Computed values

Task: estimate the HISS result for a Sb substitutional on Hf in HfZrO₄ (space group Pc, no. 7) (total magnetic moment 1 μB for q = -2 and 0 μB for q = -3, metastable configuration at q = -2) (remark: one charge is never the lowest (negative U); the same atoms are lower as another defect; the host also self-traps holes; such values missed their lab check).
Answer: vertical emission energy if radiative (hole capture at charge -3) 4.07 eV and vertical photoionization energy (hole release from charge -2) 6.46 eV

Task: estimate the RPBE on r2SCAN geometries result for a Nb substitutional on Si in Ni₂Si (space group Pnma, no. 62) (chemical potentials bounded by the elemental phases or spontaneous vacancy formation, competing compounds not considered) (remark: not checked against measurements).
Answer: solution energy (Ni-rich, Nb from bulk Nb) 0.18 eV and solution energy (Si-rich, Nb from bulk Nb) 1.73 eV

Q: What does HSE06 ΔSCF on r2SCAN+rVV10 geometries give for a C atom (bonded to 2 C and N) of intact adsorbed aniline on clean α-Al₂O₃(11̄02) (at a coverage of 0.82/nm²)?
A: The core-level C 1s binding energy (from the vacuum level of the adsorbate-free surface, calibrated to one measured line) is 291.60 eV.

Q: What does HSE06-D3(BJ) on r2SCAN+rVV10 geometries give for a bilayer of GaSe-type Ga2SSe (Se-Ga-Ga-S from the bottom) on GaSe midway between AbbA BccB and AbbA CaaC stacking (stacking sequence read from the bottom up, capital letters denote anions, lattice-matched by strain) (remark: not checked against measurements; sensitive to the layer spacing, which this method didn't relax)?
A: The energy relative to AbbA BccB stacking is 20.34 meV per unit cell.